formula, space group, method, remark, ΔH_mix relative to AuPS₂ (Pm) and AuPSe₂ (Pm) [meV/atom]
Au2P2Se3S, Cm, optB88-vdW, doubtful: the cell and its end members may not have kept one structure, 15.58